DFT results

## Si(111), with one H on each top Si atom, etch step (*Si)3SiI + I(g) → (*Si)2SiI2 + *Si• (I• breaking the Si-Si back bond), 1.15 nm² cell
HSE06-D3(BJ)//r2SCAN+rVV10 with a ωB97M-V cluster correction results
remark: not checked against measurements; without the halogen atom's spin-orbit coupling
adsorption energy before reaction (negative if bound): -0.35 eV

## α-cristobalite SiO2(101) at a hydroxyl coverage of 4.9 nm⁻² (one OH per silanol Si), reaction O-H* + Ta(NtBu)(NEtMe)3 → O-Ta(NtBu)(NEtMe)2* + HNEtMe (first ligand exchange), simulation cell of area 1.63 nm²
HSE06-D3(BJ)//r2SCAN+rVV10 with a ωB97M-V cluster correction results
remark: not checked against measurements
adsorption energy before reaction (negative if bound): -1.27 eV
reaction energy (from the separated reactants to the separated products): -1.57 eV
reaction energy (from the separated reactants to the adsorbed products, before desorption): -2.05 eV
desorption energy of the gaseous product: 0.48 eV

## Ge(111) whose top-layer Ge atoms each carry one F, etch step (*Ge)GeF3 + HCl(g) → *GeH + GeClF3(g) (HCl breaking the last Ge-Ge back bond; once the site has reacted with 2 F2), cell area 1.25 nm²
r2SCAN+rVV10 results
remark: not checked against measurements; an adsorbed atom starts beneath the surface
adsorption energy before reaction (negative if bound): -0.30 eV
reaction energy (from the separated reactants to the separated products, at the best site found): -0.18 eV